Calculated properties

| Crystal | Symmetry | System | Theory | Remark | Isotropic ⁹¹Zr hyperfine coupling a [MHz] |
|---|---|---|---|---|---|
| monoclinic ZrO2 | P21/c, no. 14 | (H_i–Ta_Zr) defect complex, charge -1, spin 1/2, about C1 symmetry, nucleus: Zr with 7 O at 2.07 to 2.26 Å, 3.53 Å from the atom with the most spin | DD-PBE0 on HSE06 geometries | hardly checked against measurements for such a metal; the isotropic part is numerically unsure by about 3 MHz; the isotropic part lacks core polarization | -5.05 |
| ordered Hf0.5Zr0.5O2 | Pc, no. 7 | (Y_Hf–Ti_Hf) defect complex, polar orthorhombic phase, Hf and Zr in alternate (001) planes, charge 0, spin 1/2, about C1 symmetry, nucleus: Zr with 7 O at 2.03 to 2.29 Å, 2.27 Å from the atom with the most spin | DD-PBE0 on HSE06 geometries | hardly checked against measurements for such a metal; a lower, rearranged state exists; the isotropic part is numerically unsure by about 3 MHz; the isotropic part lacks core polarization | 4.83 |
| zircon-type ZrSiO4 | - | (La_Zr–La_Zr) defect complex, charge -1, spin 1/2, about Cs symmetry, nucleus: Zr with 8 O at 2.08 to 2.32 Å, 4.53 Å from the atom with the most spin | DD-PBE0 on HSE06 geometries | the isotropic part is numerically unsure by about 3 MHz; the isotropic part lacks core polarization | -2.72 |